Simulation summary

Ga$_{2}$SbP (No. 115)
functional: DFT-LDA
enthalpy of mixing ΔH$_{mix}$ from the F$\bar{4}$3m end members GaP and GaSb: 62.64 meV per atom